Q: What does r²SCAN give for MgRhSn2 (Cmcm)?
A: The real part of the dielectric constant at a wavelength of 633 nm is 1.4 and the imaginary part of the dielectric function at 633 nm is 23.

Q: What does r²SCAN give for Sc4TiAu5 (P4/mmm)?
A: The real part of the dielectric constant at a wavelength of 633 nm is -3.5 and the imaginary part of the dielectric function at 633 nm is 6.7.

Task: estimate the r²SCAN result for Co3ZnAl2 (P4/mmm).
Answer: real part of the dielectric constant at a wavelength of 633 nm -0.32 and imaginary part of the dielectric function at 633 nm 17

Q: What does r²SCAN+rVV10 give for La2BiTe (R-3m)?
A: The real part of the dielectric constant at a wavelength of 633 nm is 8.8 and the imaginary part of the dielectric function at 633 nm is 6.2.

Q: What does r²SCAN give for ThRh2Cd (P4/mmm)?
A: The real part of the dielectric constant at a wavelength of 633 nm is 14 and the imaginary part of the dielectric function at 633 nm is 26.

Q: What does r²SCAN give for Y3Rh2Au (P4/mmm)?
A: The real part of the dielectric constant at a wavelength of 633 nm is -5.8 and the imaginary part of the dielectric function at 633 nm is 8.8.

Q: What does r²SCAN give for HfNbCu2Si4 (P4mm)?
A: The real part of the dielectric constant at a wavelength of 633 nm is 4.7 and the imaginary part of the dielectric function at 633 nm is 33.

Task: estimate the r²SCAN result for La2Cu4ZnGa3 (P-4m2).
Answer: real part of the dielectric constant at a wavelength of 633 nm -6.3 and imaginary part of the dielectric function at 633 nm 12

Q: What does r²SCAN give for Mg4NiPt3 (I4/mmm)?
A: The real part of the dielectric constant at a wavelength of 633 nm is -12 and the imaginary part of the dielectric function at 633 nm is 16.

Task: estimate the r²SCAN result for RhPt6Au (P4/mmm).
Answer: real part of the dielectric constant at a wavelength of 633 nm -20 and imaginary part of the dielectric function at 633 nm 24

Task: estimate the r²SCAN result for Ti4Cu3Au (P4mm).
Answer: real part of the dielectric constant at a wavelength of 633 nm 3.1 and imaginary part of the dielectric function at 633 nm 34

Q: What does r²SCAN give for PtAl8 (I4/mmm)?
A: The real part of the dielectric constant at a wavelength of 633 nm is -31 and the imaginary part of the dielectric function at 633 nm is 27.

Q: What does r²SCAN give for BaNi2Rh (Pmmn)?
A: The real part of the dielectric constant at a wavelength of 633 nm is -2.1 and the imaginary part of the dielectric function at 633 nm is 14.

Q: What does r²SCAN give for Zr3Al3C5 (P6_3/mmc)?
A: The real part of the dielectric constant at a wavelength of 633 nm is 1.8 and the imaginary part of the dielectric function at 633 nm is 8.1.

Q: What does r²SCAN give for Ba2Pt6SnSi (C2/m)?
A: The real part of the dielectric constant at a wavelength of 633 nm is 0.99 and the imaginary part of the dielectric function at 633 nm is 21.

Q: What does r²SCAN give for MgPd3Zn2 (P4/mmm)?
A: The real part of the dielectric constant at a wavelength of 633 nm is -7.6 and the imaginary part of the dielectric function at 633 nm is 11.